According to PBEsol, Sr₂Ni₂Sn₂N [C2/m, monoclinic] has a heat of formation of -0.57 eV per atom. At the r²SCAN level, a (10-10) film of FePt2 (about 13 Å thick) shows a DOS near EF (about ±0.2 eV) of 0.668 states/eV per atom, a spin polarization around the Fermi energy of -55.10 % and a largest local magnetic moment (spin contribution) of 3.463 Bohr magnetons. At the rev-vdW-DF2 level, the point defect Zn_Ta in TaS₂ [R3̄m, rhombohedral] (doped with 25% zinc) shows a DOS near EF (about ±0.4 eV) of 0.576 states/eV per atom. At the rVV10 level, an isolated sheet of SiC [R3m, rhombohedral] (3-layer) shows a mean NN distance of 1.790 Å, a vertical distance between the top and bottom atoms of 7.138 Å and an average layer-to-layer distance of 3.566 Å. According to BEEF-vdW, the (110) surface of Cu2In2Sb [C2/m] (10.5 Å film) (remark: doubtful: it includes the strain energy of another functional's geometry) has a specific surface energy of 0.27 J m-2. According to LDA, the PdCo₂Ge₂(100) surface [P4/mbm, tetragonal] (thickness t = 13.6 Å) (remark: doubtful: it includes the strain energy of another functional's geometry) has a specific surface energy of 2.45 J m-2. According to r2SCAN-L, Hf₂TiS₂Se₄ [C2/m, monoclinic] (remark: doubtful: it includes the strain energy of another functional's geometry) has a heat of formation of -1.49 eV per atom. At the HSE06 level, a vanadium atom occupying a Si lattice site (site 1 of 2) in two-layer pseudowollastonite (CaSiO₃) [C2/c, monoclinic] (1 out of 6) shows a substitutional energy of 1.31 eV.